SrCaIn2Al2Te5Se3 (space group P1)
functional: r²SCAN
mixing energy relative to SrCaIn2Al2Te8 and SrCaIn2Al2Se8 in the P422 structure: 16.59 meV/atom